According to r2SCAN, Rb6CuF12 in R-3, No. 148 has a net magnetization of 0.030 T.

According to r2SCAN, CePaN2Se in Cm has a net magnetization of 0.12 T.

According to r2SCAN, Cs2BaPu3O12 in P-1 has a net magnetization of 0.071 T.

At the r2SCAN level, K2AmO3 in C2/m, No. 12 shows a net magnetization of 0.57 T.

According to r2SCAN, Ti3Cu2Zn in P2/m, No. 10 has a net magnetization of 0.39 T and a spin polarization ratio at the Fermi level of 19 %.

According to r2SCAN, V4MnIr5 in P4/mmm, No. 123 has a net magnetization of 0.25 T and a spin polarization ratio at the Fermi level of 5 %.

According to r²SCAN+U, MnCr3P6Te2O24 in P1 has a net magnetization of 0.18 T.

According to r²SCAN+U+rVV10, Na2Fe2Cl7 in P21, No. 4 has a net magnetization of 0.040 T.

At the r²SCAN+U level, BaYCr2O8 in C2, No. 5 shows a net magnetization of 0.056 T.

According to r²SCAN+U+rVV10, TlTi2Cl8 in P-1, No. 2 has a net magnetization of 0.038 T and a spin polarization ratio at the Fermi level of 100 %.

According to r2SCAN, SrF3 in Cmcm, No. 63 has a net magnetization of 0.20 T.

At the r2SCAN level, Cr3Ni13 in Amm2, No. 38 shows a net magnetization of 0.46 T and a spin polarization ratio at the Fermi level of -45 %.

According to r2SCAN, Ce2OsRhAs2O2 in P-4m2, No. 115 has a net magnetization of 0.16 T and a spin polarization ratio at the Fermi level of 56 %.

At the r2SCAN level, Ba2CeNpO6 in Fm-3m, No. 225 shows a net magnetization of 0.20 T.

According to r2SCAN, NiAs2O in C2/m, No. 12 has a net magnetization of 0.17 T and a spin polarization ratio at the Fermi level of 73 %.

According to r2SCAN, CeNiBeP2 in I-4m2, No. 119 has a net magnetization of 0.13 T and a spin polarization ratio at the Fermi level of 53 %.